DFT results

- ScInTeSe in R3m: r²SCAN with the gap of HSE06, with independent particles extinction coefficient k of the film at 365 nm 2.06, film n at 365 nm 3.64
- Mg3B5C in P-6m2: PBEsol with the coupling to phonons electronic heat capacity coefficient γ_el 5.21 mJ/(mol K²)
- 3R-tungsten(IV) selenide in R3m: r²SCAN+rVV10 density 9.13 g/cm³, E_compound − E_competing phases -612 meV per atom, crystal binding energy relative to isolated atoms 5.21 eV per atom; vs observed: WSe2 (P63/mmc): density = 9.32 g/cm³, cohesive energy = 5.13 eV per atom (heats of formation)
- Ge2ON2 in P-62m: r2SCAN heat of formation -0.61 eV per atom
- KAu₄Ga₆(001) in I4/mmm: r2SCAN work function 2.07 eV
- PtSi2 in Cmce: rev-vdW-DF2 density 8.84 g/cm³, E_compound − E_competing phases 27 meV per atom, density of states at the Fermi level 0.20 per eV per atom
- ScAlF6 in R-3: r2SCAN density 2.97 g/cm³, E_compound − E_competing phases -5 meV per atom, crystal binding energy relative to isolated atoms 5.68 eV per atom
- RbNi₂F₆ in Fd-3m: r2SCAN maximum local magnetic moment 1.35 μB, μ_0M 0.28 T, unsigned degree of spin polarisation at E_F 100 %, min(E_non-FM) − E_FM 39 meV per magnetic atom